Calculated properties

Compound & Functional & Result \\
\hline
H3CO–Si–Si–NH2 dimers & GGA-PBE & sum of the strain and steric energies 0.16 eV per dimer; ionisation energy I 3.74 eV \\
Si–O–Si(O) dimer terminated by NC on the left and OH on the right & GGA-PBE & sum of the strain and steric energies 0.44 eV per dimer; ionisation energy I 6.50 eV \\
NC-Si(NH)-O-Si-Cl dimer configuration at ε = −1% & GGA-PBE & sum of the strain and steric energies 1.25 eV per dimer; ionisation energy I 6.89 eV \\
NC–Si–S–Si–F dimers at −0.5% strain & GGA-PBE & sum of the strain and steric energies 0.75 eV per dimer \\
H3CO–Si(O)–CH2–Si–H dimers & GGA-PBE & sum of the strain and steric energies 1.02 eV per dimer; ionisation energy I 3.62 eV \\
HO–Si(NH)–O–Si–PH$_2$ dimer configuration under an applied strain of +0.5% & GGA-PBE & sum of the strain and steric energies 0.73 eV per dimer; ionisation energy I 4.65 eV \\
CH$_2$-bridged silicon dimer functionalized with H$_3$CO (left) and NH$_2$ (right) & GGA-PBE & sum of the strain and steric energies 0.58 eV per dimer; ionisation energy I 3.51 eV \\
surface of HO–Si(O)(O)–Si–CCH dimers at a strain of −1% & GGA-PBE & sum of the strain and steric energies 0.58 eV per dimer; ionisation energy I 4.15 eV \\
NC–Si(O)(O)–S–Si–OH dimer configuration under an applied strain of +0.5% & GGA-PBE & sum of the strain and steric energies 0.94 eV per dimer; ionisation energy I 6.52 eV \\
CH$_2$-bridged silicon dimer functionalized with H$_2$N (left) and SH (right) & GGA-PBE & sum of the strain and steric energies 0.72 eV per dimer \\
F–Si(μ-S)Si–PH$_2$ surface dimer (strain ε = +1%) & GGA-PBE & sum of the strain and steric energies 0.44 eV per dimer \\
CH$_2$-bridged silicon dimer functionalized with HO (left) and NH$_2$ (right) & GGA-PBE & sum of the strain and steric energies 0.17 eV per dimer; ionisation energy I 3.95 eV \\
surface of H$_3$C–Si–CH$_2$–Si–H dimers at an applied strain of +1.5% & GGA-PBE & sum of the strain and steric energies 0.41 eV per dimer \\
HO–Si(NH)(NH)–CH2–Si–H dimers at +2% strain & GGA-PBE & sum of the strain and steric energies 1.46 eV per dimer; ionisation energy I 3.92 eV \\
surface of HO–Si(O)(O)–Si–OH dimers at a strain of +1% & GGA-PBE & sum of the strain and steric energies 0.50 eV per dimer \\
HO–Si(O)–O–Si–NH$_2$ dimer configuration under an applied strain of −1% & GGA-PBE & sum of the strain and steric energies 0.40 eV per dimer; ionisation energy I 3.86 eV \\
F-Si(O)-S-Si-H dimer structure at +1% strain & GGA-PBE & sum of the strain and steric energies 0.72 eV per dimer; ionisation energy I 5.78 eV \\
H$_3$CO-Si(NH)(O)-O-Si-H dimer configuration at ε = −1% & GGA-PBE & sum of the strain and steric energies 1.09 eV per dimer; ionisation energy I 3.66 eV \\
H–Si–S–Si–Br dimer structure under −2% strain & GGA-PBE & sum of the strain and steric energies 0.53 eV per dimer; ionisation energy I 5.37 eV \\
Cl–Si(NH)–O–Si–NH$_2$ surface dimer (ε = −1%) & GGA-PBE & sum of the strain and steric energies 0.89 eV per dimer; ionisation energy I 4.59 eV \\
surface with HO–Si(NH)–O–Si(O)–OCH$_3$ dimers, strained by +2% & GGA-PBE & sum of the strain and steric energies 0.71 eV per dimer; ionisation energy I 4.45 eV \\
HO–Si–CH2–Si–H dimers at −1% strain & GGA-PBE & sum of the strain and steric energies 0.13 eV per dimer; ionisation energy I 4.79 eV \\
dimerized surface with H$_2$N–Si–NH–Si(O)–H units & GGA-PBE & sum of the strain and steric energies 0.70 eV per dimer \\
H–Si–S–Si(O)–CH$_3$ surface dimer (ε = +1%) & GGA-PBE & sum of the strain and steric energies 0.89 eV per dimer \\
surface of HO–Si–CH$_2$–Si(O)–F dimers strained by +1.5% & GGA-PBE & sum of the strain and steric energies 0.65 eV per dimer; ionisation energy I 5.26 eV \\
NC–Si–O–Si(O)–CH3 dimers at +1.5% strain & GGA-PBE & sum of the strain and steric energies 0.73 eV per dimer \\
NC-Si(CH$_2$)-O-Si-H dimer configuration at ε = +1.5% & GGA-PBE & sum of the strain and steric energies 1.27 eV per dimer; ionisation energy I 6.80 eV \\
HO–Si–CH$_2$–Si–CH$_3$ surface dimer under −1% strain & GGA-PBE & sum of the strain and steric energies 0.79 eV per dimer \\
NC-Si(O)(O)-S-Si-H dimer configuration at ε = +0.5% & GGA-PBE & sum of the strain and steric energies 0.95 eV per dimer; ionisation energy I 6.82 eV \\
H3C–Si–NH–Si–OCH3 dimers at +1% strain & GGA-PBE & sum of the strain and steric energies 0.46 eV per dimer; ionisation energy I 3.46 eV \\
H$_2$P-Si-Si-OH dimer structure (ε = +0.5%) & GGA-PBE & sum of the strain and steric energies -0.05 eV per dimer; ionisation energy I 4.58 eV \\
surface of NC–Si–NH–Si(NH)(O)–F dimers strained by −1% & GGA-PBE & sum of the strain and steric energies 1.25 eV per dimer; ionisation energy I 5.84 eV \\